Task: estimate the r2SCAN+U result for trigonal dicalcium ferrite (P$\bar{3}$m1, no. 164).
Answer: ρ 3.93 g/cm³
Experiment gives Ca2Fe2O5 (orthorhombic, Pnma) a density of 4026 kg/m³ (X-ray density).

Q: What does r²SCAN give for monoclinic MgSc$_{3}$GeN$_{5}$ (Pm, no. 6)?
A: The ρ is 4.34 g/cm³, the formation energy ΔE$_{cp}$ relative to the most competing phases is 64 meV per atom, the cohesion energy is 5.70 eV/atom and the DOS at E$_{F}$ is 0.03 per eV per atom.

Task: estimate the r²SCAN result for tetragonal Y$_{3}$MgSn$_{2}$ (P$\bar{4}$m2, no. 115).
Answer: ρ 5.29 g/cm³, formation energy ΔE$_{cp}$ relative to the most competing phases 83 meV per atom, cohesion energy 4.10 eV/atom and DOS at E$_{F}$ 0.55 per eV per atom

Task: estimate the r²SCAN result for tetragonal MgBeSi$_{2}$ (P4$_{2}$/nmc, no. 137).
Answer: ρ 2.36 g/cm³, formation energy ΔE$_{cp}$ relative to the most competing phases 207 meV per atom, cohesion energy 3.58 eV/atom and DOS at E$_{F}$ 0.10 per eV per atom

Task: estimate the r²SCAN result for cubic HfPdGe (F$\bar{4}$3m, no. 216).
Answer: ρ 10.46 g/cm³ and cohesion energy 5.56 eV/atom

Q: What does r²SCAN give for rhombohedral ordered Sc$_{0.5}$Ga$_{0.5}$N (R$\bar{3}$m, no. 166)?
A: The ρ is 5.71 g/cm³, the formation energy ΔE$_{cp}$ relative to the most competing phases is 273 meV per atom and the cohesion energy is 5.25 eV/atom.

Task: estimate the r2SCAN+rVV10 result for monoclinic Hf$_{3}$MoAs$_{6}$ (P2$_{1}$/m, no. 11).
Answer: ρ 9.74 g/cm³, formation energy ΔE$_{cp}$ relative to the most competing phases 39 meV per atom, cohesion energy 5.23 eV/atom and DOS at E$_{F}$ 0.32 per eV per atom

Q: What does r²SCAN give for Zn2ZrO4 (Pc)?
A: The ρ is 5.83 g/cm³, the formation energy ΔE$_{cp}$ relative to the most competing phases is 36 meV per atom and the cohesion energy is 5.36 eV/atom.

Task: estimate the r²SCAN result for trigonal Cu$_{6}$Sn (P$\bar{3}$, no. 147).
Answer: ρ 8.63 g/cm³, formation energy ΔE$_{cp}$ relative to the most competing phases 35 meV per atom, cohesion energy 3.77 eV/atom and DOS at E$_{F}$ 0.31 per eV per atom

Q: What does r2SCAN+U+rVV10 give for cubic FeI (F$\bar{4}$3m, no. 216)?
A: The ρ is 5.14 g/cm³ and the formation energy ΔE$_{cp}$ relative to the most competing phases is 467 meV per atom.

Task: estimate the r²SCAN result for trigonal MgPdCu (P3m1, no. 156).
Answer: ρ 7.48 g/cm³, formation energy ΔE$_{cp}$ relative to the most competing phases 108 meV per atom, cohesion energy 3.61 eV/atom and DOS at E$_{F}$ 0.31 per eV per atom

Task: estimate the r2SCAN+rVV10 result for CoCu2GeAs3 (P-1).
Answer: ρ 7.29 g/cm³, formation energy ΔE$_{cp}$ relative to the most competing phases 102 meV per atom, cohesion energy 3.86 eV/atom and DOS at E$_{F}$ 0.22 per eV per atom